Formula	Symmetry	Method	Result
orthorhombic ZrTi2N	Cmmm	DFT-r2SCAN	calculated VBM–CBM gap 0.00 eV
rock-salt ZrC	-	DFT-r2SCAN	Drude plasma frequency calculated with r2SCAN 3.22 eV; electrical resistivity due to phonon scattering at 77 K, calculated with Ziman's formula and the r2SCAN functional 0.92 μΩ·cm; r2SCAN Drude scattering time τ at 300 K 25.9 fs; phonon-limited temperature coefficient of resistivity α (r2SCAN, 300 K) 0.505 % per K; maximum-to-minimum directional resistivity ratio from the r²SCAN functional 1.00; lowest principal value of ρ_e-ph at 300 K from the r2SCAN functional 18.17 μΩ·cm